First-principles data

When PbZn<sub>2</sub>YMg (space group I-4m2) is calculated with LDA, the near-Fermi-level density of states (DOS, window half-width ≈ 0.2 eV) is 0.240 states/eV per atom.
We ran LDA on Au<sub>2</sub>AgY (space group I4/mmm) and found that its near-Fermi-level density of states (DOS, window half-width ≈ 0.2 eV) is 0.495 states/eV per atom and its average v<sub>F</sub> is 7.366 10⁵ m/s.
We ran HISS on NiAuIn2 (space group R3m) (on the lattice of NiAuAg2) (remark: doubtful) and found that its near-Fermi-level density of states (DOS, window half-width ≈ 0.2 eV) is 0.273 states/eV per atom and its average v<sub>F</sub> is 9.705 10⁵ m/s.
When PtNbSe4 (space group P2/m) is calculated with GFN1-xTB (tight binding), the near-Fermi-level density of states (DOS, window half-width ≈ 0.2 eV) is 1.108 states/eV per atom, the modulus of rigidity (Hill average) is 21.19 GPa, the VRH Young's modulus is 57.48 GPa and the Poisson's ratio (Hill) is 0.356.
We ran PBEsol+D3 on PbSn<sub>3</sub>Si<sub>2</sub> (space group Imm2) and found that its near-Fermi-level density of states (DOS, window half-width ≈ 0.2 eV) is 0.084 states/eV per atom.
When AlBa<sub>2</sub>Si<sub>3</sub> (space group Imm2) (fixed Ca<sub>2</sub>AlSi<sub>3</sub> cell) is calculated with HSE06, the near-Fermi-level density of states (DOS, window half-width ≈ 0.2 eV) is 0.341 states/eV per atom.
When BiNiHf (space group F-43m) ((110) in-plane biaxial strain of +3%, no out-of-plane cell relaxation) is calculated with mBEEF, the near-Fermi-level density of states (DOS, window half-width ≈ 0.2 eV) is 0.609 states/eV per atom, the average v<sub>F</sub> is 4.683 10⁵ m/s, the strain energy per atom is 26.21 meV per atom and the mean in-plane stress (negative in compression) is 6.688 GPa.
We ran vdW-DF-cx on Mn<sub>2</sub>V (space group I4/mmm) and found that its near-Fermi-level density of states (DOS, window half-width ≈ 0.2 eV) is 1.142 states/eV per atom and its average v<sub>F</sub> is 3.141 10⁵ m/s.
When Sc3N2 (space group R-3m) is calculated with vdW-DF-C09, the near-Fermi-level density of states (DOS, window half-width ≈ 0.2 eV) is 0.602 states/eV per atom.
When ordered SrNiRuSi<sub>1.5</sub>Ge<sub>0.5</sub> (space group C2) (biaxial ε<sub>∥</sub> = -1.5%, (001) plane) is calculated with PBEsol, the near-Fermi-level density of states (DOS, window half-width ≈ 0.2 eV) is 0.401 states/eV per atom, the strain energy per atom is 5.270 meV per atom and the mean in-plane stress (negative in compression) is -3.384 GPa.
When ordered NbW<sub>0.5</sub>Mo<sub>0.5</sub>C<sub>2</sub> (space group Cm) is calculated with SOGGA11, the near-Fermi-level density of states (DOS, window half-width ≈ 0.2 eV) is 0.527 states/eV per atom.
When Pd<sub>6</sub>MoMg (space group P4/mmm) is calculated with LAK, the near-Fermi-level density of states (DOS, window half-width ≈ 0.2 eV) is 0.454 states/eV per atom.
We ran PBEsol on WTa<sub>3</sub> (space group Immm) and found that its near-Fermi-level density of states (DOS, window half-width ≈ 0.2 eV) is 0.935 states/eV per atom, its average v<sub>F</sub> is 5.117 10⁵ m/s, its Drude ħω_p (rms average over x, y and z) is 7.152 eV and its orientationally averaged ρλ figure of merit is 6.169 10⁻¹⁶ Ω m².
We ran LDA on Zr<sub>2</sub>S (space group P6<sub>3</sub>/mmc) and found that its near-Fermi-level density of states (DOS, window half-width ≈ 0.2 eV) is 0.432 states/eV per atom.
We ran r²SCAN on A15 trichromium silicide (biaxial ε<sub>∥</sub> = -2.4%, (001) plane) and found that its near-Fermi-level density of states (DOS, window half-width ≈ 0.2 eV) is 0.619 states/eV per atom, its strain energy per atom is 25.73 meV per atom and its mean in-plane stress (negative in compression) is -15.99 GPa.
We ran PBEsol on Co<sub>2</sub>NiSiGe (space group P-6m2) (at a pressure of 3 GPa) and found that its near-Fermi-level density of states (DOS, window half-width ≈ 0.2 eV) is 0.880 states/eV per atom, its Drude ħω_p (rms average over x, y and z) is 4.123 eV, its in-plane Drude plasma frequency is 4.520 eV, its Drude plasma energy ħω_p along the c axis is 3.182 eV, its orientationally averaged ρλ figure of merit is 10.89 10⁻¹⁶ Ω m² and its product of resistivity and electron mean free path in the ab plane is 9.454 10⁻¹⁶ Ω m².
We ran v2-sregTM on OsV<sub>2</sub> (space group P-3m1) and found that its near-Fermi-level density of states (DOS, window half-width ≈ 0.2 eV) is 0.551 states/eV per atom.
When Ti3S2Se4 (space group P3m1) is calculated with rVV10, the near-Fermi-level density of states (DOS, window half-width ≈ 0.2 eV) is 0.298 states/eV per atom, the modulus of rigidity (Hill average) is 23.76 GPa, the VRH Young's modulus is 59.17 GPa, the stiffness matrix element C11 is 115.4 GPa, the stiffness matrix element C12 is 28.17 GPa and the stiffness matrix element C13 is 14.72 GPa.
When La2AuCuGe2 (space group P-6m2) is calculated with SOGGA, the near-Fermi-level density of states (DOS, window half-width ≈ 0.2 eV) is 0.452 states/eV per atom.
We ran mBEEF on BiZnHf (space group I4/mmm) (fixed TiZnBi cell) and found that its near-Fermi-level density of states (DOS, window half-width ≈ 0.2 eV) is 0.408 states/eV per atom.
When GaAgMg<sub>2</sub>Ba (space group I4mm) (fixed BaMg<sub>2</sub>InGa cell) is calculated with AM05, the near-Fermi-level density of states (DOS, window half-width ≈ 0.2 eV) is 0.886 states/eV per atom.
When WN (tungsten mononitride) (space group Pm-3m) (biaxial ε<sub>∥</sub> = -2%, (001) plane) is calculated with HSE06, the near-Fermi-level density of states (DOS, window half-width ≈ 0.2 eV) is 0.199 states/eV per atom, the strain energy per atom is 29.90 meV per atom and the mean in-plane stress (negative in compression) is -22.11 GPa.
When Si<sub>3</sub>CSn<sub>2</sub> (space group Imm2) (biaxial ε<sub>∥</sub> = -1.5%, (100) plane) is calculated with HSE03, the near-Fermi-level density of states (DOS, window half-width ≈ 0.2 eV) is 0.068 states/eV per atom, the strain energy per atom is 5.594 meV per atom and the mean in-plane stress (negative in compression) is -3.058 GPa.
When LaPtAs (space group P-6m2) is calculated with HSEsol, the near-Fermi-level density of states (DOS, window half-width ≈ 0.2 eV) is 0.264 states/eV per atom and the average v<sub>F</sub> is 3.972 10⁵ m/s.
When ZrNiCdAl (space group P-6m2) is calculated with HSEsol, the near-Fermi-level density of states (DOS, window half-width ≈ 0.2 eV) is 0.311 states/eV per atom.
When CuRh<sub>2</sub>W (space group I4/mmm) is calculated with vdW-DF3-opt1, the near-Fermi-level density of states (DOS, window half-width ≈ 0.2 eV) is 0.457 states/eV per atom and the average v<sub>F</sub> is 5.489 10⁵ m/s.
When Ru3Ir (space group Pmm2) is calculated with OFR2, the near-Fermi-level density of states (DOS, window half-width ≈ 0.2 eV) is 0.813 states/eV per atom and the average v<sub>F</sub> is 5.792 10⁵ m/s.
We ran r²SCAN on SnTi<sub>3</sub>H (space group Pm-3m) and found that its near-Fermi-level density of states (DOS, window half-width ≈ 0.2 eV) is 1.027 states/eV per atom, its Drude ħω_p (rms average over x, y and z) is 2.790 eV and its orientationally averaged ρλ figure of merit is 12.84 10⁻¹⁶ Ω m².
When CuRu<sub>2</sub>Nb (space group Fm-3m) is calculated with HSE06, the near-Fermi-level density of states (DOS, window half-width ≈ 0.2 eV) is 0.988 states/eV per atom, the average v<sub>F</sub> is 3.477 10⁵ m/s, the modulus of rigidity (Hill average) is 76.11 GPa, the VRH Young's modulus is 206.6 GPa, the stiffness matrix element C11 is 303.4 GPa and the stiffness matrix element C12 is 210.4 GPa.
We ran HSE06 on AuTi<sub>4</sub>C<sub>2</sub>Sb (space group P-6m2) and found that its near-Fermi-level density of states (DOS, window half-width ≈ 0.2 eV) is 0.426 states/eV per atom.
When NbTiZr<sub>2</sub>Ge<sub>2</sub> (space group P-4m2) is calculated with WC, the near-Fermi-level density of states (DOS, window half-width ≈ 0.2 eV) is 0.619 states/eV per atom.
When AlNb<sub>3</sub>C (space group Pm-3m) is calculated with N12, the near-Fermi-level density of states (DOS, window half-width ≈ 0.2 eV) is 1.320 states/eV per atom, the modulus of rigidity (Hill average) is 40.31 GPa, the VRH Young's modulus is 112.4 GPa, the stiffness matrix element C11 is 226.5 GPa, the stiffness matrix element C12 is 153.2 GPa and the stiffness matrix element C44 is 42.93 GPa.